a shorted capacitor of polar (Pca21) Hf0.5Zr0.5O2 (001) between Ti-ended TiN(111) electrodes, 8 cation planes thick, ordered alloy, rock-salt TiN strained to fit the film, abrupt single-domain model, polarization counted from cubic fluorite, polarized from bottom to top, with one O vacancy in the outermost layer at the bottom interface, one per 79 Å², neutral cell, planes counted from the interface that the polarization points away from
functional: r²SCAN+rVV10
remark: not checked against measurements; the film became distorted at an interface
density of states at the Fermi level in cation plane 7: 0.061 per eV per cation
density of states at the Fermi level in cation plane 8: 0.32 per eV per cation